Calculated properties

According to r²SCAN, a rhodium dopant on a silicon site in xifengite (Fe5Si3) (8.33% Rh) has a lattice constant a of 6.771 Å, a lattice constant c of 4.662 Å, a mean distance from the doped site to its 11 nearest neighbours of 2.545 Å and a change in volume per atom of 2.516 %.
According to r²SCAN, GeTh2 (space group I4/mcm, #140) has a lattice constant a of 7.429 Å, a lattice constant c of 6.084 Å, a density of 10.62 g/cm³, a mean distance to the nearest neighbour of 3.126 Å and a shortest distance between two atoms of 3.042 Å. In experiments on it, a = 7.412, c = 6.08 Å (x-ray diffraction).
According to r²SCAN, Ge substituting for As (next to 1 Al and 3 Ga) in GaAl2As3 (space group P3m1) (1 in 12) has a lattice constant a of 4.005 Å, a lattice constant c of 9.898 Å, a mean distance from the doped site to its 4 nearest neighbours of 2.458 Å and a change in volume per atom of 0.308 %.
At the r²SCAN level, ordered Cd0.25Hg0.75Se0.25Te0.75 (space group Amm2, #38) shows a lattice constant a of 4.574 Å, a lattice constant b of 9.156 Å and a lattice constant c of 12.94 Å.
According to r²SCAN+rVV10, an iron dopant on a molybdenum site (10-fold site) in ordered W0.5Mo0.5STe (space group Pmm2, #25) (1 in 4) has a lattice constant a of 3.337 Å, a lattice constant b of 13.42 Å, a lattice constant c of 5.848 Å, a mean distance from the doped site to its 2 nearest neighbours of 2.207 Å and a change in volume per atom of -0.651 %.
According to GGA-PBEsol, La2Pd2Te (space group P4/mbm) has a lattice constant a of 7.813 Å, a lattice constant c of 3.925 Å, a density of 8.569 g/cm³, a mean distance to the nearest neighbour of 2.883 Å and a shortest distance between two atoms of 2.719 Å.
At the r²SCAN level, a boron dopant on a carbon site in C2InSiTi4 (space group P-6m2, #187) (1 in 8) shows a lattice constant a of 3.105 Å, a lattice constant c of 13.47 Å, a mean distance from the doped site to its 6 nearest neighbours of 2.163 Å and a change in volume per atom of 0.912 %.
According to r²SCAN, ordered Sn0.0625Ge0.9375 (space group P-42m, #111) has a lattice constant a of 5.734 Å and a lattice constant c of 11.47 Å.
According to r²SCAN, an oxygen dopant on a fluorine site in CrF6Ni (space group R-3, #148) (1 in 24) has a lattice constant a of 4.903 Å, a lattice constant c of 13.15 Å, a mean distance from the doped site to its 2 nearest neighbours of 1.775 Å and a change in volume per atom of -0.211 %.
At the r²SCAN level, a tin dopant on a phosphorus site (site 1 of 2) in P2Zn (space group Pna2_1, #33) (1 in 16) shows a lattice constant a of 9.325 Å, a lattice constant b of 5.157 Å, a lattice constant c of 5.047 Å, a mean distance from the doped site to its 4 nearest neighbours of 2.563 Å and a change in volume per atom of 2.833 %.
At the r²SCAN level, K5LiSb2 (space group R-3m) shows a lattice constant a of 5.988 Å and a lattice constant c of 29.27 Å.
At the r²SCAN level, a lead dopant on an aluminum site in AlLa5Pd2 (space group Fmmm, #69) (1 in 4) shows a lattice constant a of 11.64 Å, a lattice constant b of 11.64 Å, a lattice constant c of 13.86 Å, a mean distance from the doped site to its 10 nearest neighbours of 3.484 Å and a change in volume per atom of 1.124 %.
According to r²SCAN, a tantalum dopant on a zirconium site in CrV3Zr2 (space group R-3m, #166) (1 in 8) has a lattice constant a of 5.303 Å, a lattice constant c of 11.76 Å, a mean distance from the doped site to its 16 nearest neighbours of 3.011 Å and a change in volume per atom of -1.179 %.
At the r²SCAN level, an iridium dopant on a cobalt site in CoSi (space group P2_1/c, #14) (1 in 16) shows a lattice constant a of 4.336 Å, a lattice constant b of 4.355 Å, a lattice constant c of 5.180 Å, a mean distance from the doped site to its 13 nearest neighbours of 2.584 Å and a change in volume per atom of 2.030 %.
According to r²SCAN, Cu substituting for Pt in SrPt2GaAl (space group I-4m2) (1 in 10) has a lattice constant a of 4.236 Å, a lattice constant c of 11.05 Å, a mean distance from the doped site to its 5 nearest neighbours of 2.560 Å and a change in volume per atom of -0.480 %.
At the GGA-PBEsol level, an arsenic dopant on a silicon site in Fe2Si (space group P-3m1, #164) (1 in 12) shows a lattice constant a of 3.892 Å, a lattice constant c of 4.793 Å, a mean distance from the doped site to its 8 nearest neighbours of 2.384 Å and a change in volume per atom of 0.802 %.